First-principles data

LuScFe3Co in R3m | DFT-r2SCAN | magnetic moment 1.1 μ_B/atom